Simulation summary

Within DFT-HSE06, S on Si's site in diamond cubic Si (space group Fd-3m) (charge +1, spin 1/2, about C3v symmetry, nucleus: Si with 3 Si at 2.35 Å and 1 S at 2.42 Å, 3.97 Å from the atom with the most spin) (remark: the isotropic part lacks core polarization) is found to have an isotropic ²⁹Si hyperfine parameter A_iso of -19.6 MHz and an A_dip(²⁹Si) (A∥ = A_iso + 2A_dip) of -10.4 MHz.